First-principles data

r2SCAN+rVV10 run on Rb2Ba3Cu2Sb2S10 (space group C2/m), at 300 K finished: phonon frequency below which 50% of the heat is carried for a grain size of 100 nm = 31 cm^-1, phonon frequency below which 90% of the heat is carried for a grain size of 100 nm = 89 cm^-1
r2SCAN run on TiGe2O6 (space group C2/c), T = 600 K finished: phonon frequency below which 50% of the heat is carried for a grain size of 100 nm = 123 cm^-1, phonon frequency below which 90% of the heat is carried for a grain size of 100 nm = 499 cm^-1
r2SCAN run on wurtz-stannite Ag2CdGeS4, T = 300 K finished: phonon frequency below which 50% of the heat is carried for a grain size of 100 nm = 27 cm^-1, phonon frequency below which 90% of the heat is carried for a grain size of 100 nm = 95 cm^-1
r2SCAN run on Ba2SrRuO6 (space group I4/m), at 300 K finished: phonon frequency below which 50% of the heat is carried for a grain size of 100 nm = 113 cm^-1, phonon frequency below which 90% of the heat is carried for a grain size of 100 nm = 407 cm^-1
r2SCAN run on ScVO4 (space group P2/c), at 300 K finished: phonon frequency below which 50% of the heat is carried for a grain size of 100 nm = 146 cm^-1, phonon frequency below which 90% of the heat is carried for a grain size of 100 nm = 507 cm^-1
r2SCAN run on Cm6HfO12 (space group R-3), at 300 K finished: phonon frequency below which 50% of the heat is carried for a grain size of 100 nm = 55 cm^-1, phonon frequency below which 90% of the heat is carried for a grain size of 100 nm = 127 cm^-1
r2SCAN run on ZnRu2O6 (space group P321), T = 600 K finished: phonon frequency below which 50% of the heat is carried for a grain size of 100 nm = 79 cm^-1, phonon frequency below which 90% of the heat is carried for a grain size of 100 nm = 239 cm^-1
r2SCAN run on ScSi4B18C (space group C2/m), T = 300 K finished: phonon frequency below which 50% of the heat is carried for a grain size of 100 nm = 177 cm^-1, phonon frequency below which 90% of the heat is carried for a grain size of 100 nm = 426 cm^-1
r2SCAN run on monoclinic Li3BN2, T = 300 K finished: phonon frequency below which 50% of the heat is carried for a grain size of 100 nm = 98 cm^-1, phonon frequency below which 90% of the heat is carried for a grain size of 100 nm = 308 cm^-1
r2SCAN run on CuAs2O4 (space group P4_2/mbc), T = 300 K finished: phonon frequency below which 50% of the heat is carried for a grain size of 100 nm = 169 cm^-1, phonon frequency below which 90% of the heat is carried for a grain size of 100 nm = 476 cm^-1
r2SCAN run on CdHPO3 (space group R-3), T = 600 K finished: phonon frequency below which 50% of the heat is carried for a grain size of 100 nm = 42 cm^-1, phonon frequency below which 90% of the heat is carried for a grain size of 100 nm = 119 cm^-1
r2SCAN+rVV10 run on CrSb2S6 (space group C2/m), at 600 K finished: phonon frequency below which 50% of the heat is carried for a grain size of 100 nm = 60 cm^-1, phonon frequency below which 90% of the heat is carried for a grain size of 100 nm = 130 cm^-1
r2SCAN+rVV10 run on CuGaGeTe4 (space group I-4), T = 600 K finished: phonon frequency below which 50% of the heat is carried for a grain size of 100 nm = 40 cm^-1, phonon frequency below which 90% of the heat is carried for a grain size of 100 nm = 72 cm^-1
r2SCAN run on Th3N4 (space group R-3m), T = 600 K finished: phonon frequency below which 50% of the heat is carried for a grain size of 100 nm = 65 cm^-1, phonon frequency below which 90% of the heat is carried for a grain size of 100 nm = 369 cm^-1
r2SCAN+U run on double perovskite Ca2FeOsO6 (space group P2_1/c), T = 300 K finished: phonon frequency below which 50% of the heat is carried for a grain size of 100 nm = 86 cm^-1, phonon frequency below which 90% of the heat is carried for a grain size of 100 nm = 225 cm^-1
r2SCAN run on Gd3AuO6 (space group P-1), T = 300 K finished: phonon frequency below which 50% of the heat is carried for a grain size of 100 nm = 77 cm^-1, phonon frequency below which 90% of the heat is carried for a grain size of 100 nm = 276 cm^-1
r2SCAN+U run on LuWO4 (space group P2/c), T = 600 K finished: phonon frequency below which 50% of the heat is carried for a grain size of 100 nm = 75 cm^-1, phonon frequency below which 90% of the heat is carried for a grain size of 100 nm = 423 cm^-1
r2SCAN run on Na2Mg2AsP (space group P4mm), at 300 K finished: phonon frequency below which 50% of the heat is carried for a grain size of 100 nm = 75 cm^-1, phonon frequency below which 90% of the heat is carried for a grain size of 100 nm = 282 cm^-1
r2SCAN run on Na3BN2 (space group P2_1/c), T = 300 K finished: phonon frequency below which 50% of the heat is carried for a grain size of 100 nm = 74 cm^-1, phonon frequency below which 90% of the heat is carried for a grain size of 100 nm = 203 cm^-1
r2SCAN run on zircon-type ScPO4 (space group I41/amd), at 600 K finished: phonon frequency below which 50% of the heat is carried for a grain size of 100 nm = 151 cm^-1, phonon frequency below which 90% of the heat is carried for a grain size of 100 nm = 379 cm^-1
r2SCAN run on AgV2O6 (space group P-1), T = 300 K finished: phonon frequency below which 50% of the heat is carried for a grain size of 100 nm = 104 cm^-1, phonon frequency below which 90% of the heat is carried for a grain size of 100 nm = 384 cm^-1
r2SCAN run on Ba(BrO3)2 (space group C2/c), T = 300 K finished: phonon frequency below which 50% of the heat is carried for a grain size of 100 nm = 39 cm^-1, phonon frequency below which 90% of the heat is carried for a grain size of 100 nm = 129 cm^-1
r2SCAN run on Zn3WN4 (space group I-42m), T = 600 K finished: phonon frequency below which 50% of the heat is carried for a grain size of 100 nm = 96 cm^-1, phonon frequency below which 90% of the heat is carried for a grain size of 100 nm = 167 cm^-1
r2SCAN+U run on CrGeVO6 (space group P4_2nm), T = 600 K finished: phonon frequency below which 50% of the heat is carried for a grain size of 100 nm = 135 cm^-1, phonon frequency below which 90% of the heat is carried for a grain size of 100 nm = 346 cm^-1
r2SCAN+rVV10 run on Ba3OTe2 (space group Pnma), T = 300 K finished: phonon frequency below which 50% of the heat is carried for a grain size of 100 nm = 40 cm^-1, phonon frequency below which 90% of the heat is carried for a grain size of 100 nm = 111 cm^-1
r2SCAN+rVV10 run on Ca4MgSe5 (space group R-3m), T = 300 K finished: phonon frequency below which 50% of the heat is carried for a grain size of 100 nm = 97 cm^-1, phonon frequency below which 90% of the heat is carried for a grain size of 100 nm = 146 cm^-1
r2SCAN run on Ga2S3 (space group Imm2), T = 300 K finished: phonon frequency below which 50% of the heat is carried for a grain size of 100 nm = 75 cm^-1, phonon frequency below which 90% of the heat is carried for a grain size of 100 nm = 136 cm^-1
r2SCAN+U run on TaVO4 (space group P2_1/c), T = 300 K finished: phonon frequency below which 50% of the heat is carried for a grain size of 100 nm = 102 cm^-1, phonon frequency below which 90% of the heat is carried for a grain size of 100 nm = 261 cm^-1
r2SCAN run on BaGe6N8 (space group Imm2), T = 600 K finished: phonon frequency below which 50% of the heat is carried for a grain size of 100 nm = 121 cm^-1, phonon frequency below which 90% of the heat is carried for a grain size of 100 nm = 282 cm^-1
r2SCAN+rVV10 run on FeNbS5 (space group P2_1/m), T = 600 K finished: phonon frequency below which 50% of the heat is carried for a grain size of 100 nm = 65 cm^-1, phonon frequency below which 90% of the heat is carried for a grain size of 100 nm = 210 cm^-1
r2SCAN run on Ba3Ge6O12N2 (space group P-3), T = 300 K finished: phonon frequency below which 50% of the heat is carried for a grain size of 100 nm = 56 cm^-1, phonon frequency below which 90% of the heat is carried for a grain size of 100 nm = 286 cm^-1
r2SCAN+rVV10 run on Ca2SnSe3 (space group P-3m1), T = 300 K finished: phonon frequency below which 50% of the heat is carried for a grain size of 100 nm = 72 cm^-1, phonon frequency below which 90% of the heat is carried for a grain size of 100 nm = 170 cm^-1